Calculated properties

formula	system	functional	largest C-Ir-Cl angle [degrees]
gaseous IrCl(CO)3	name: tricarbonylchloroiridium	ωB97X-D3(BJ)	180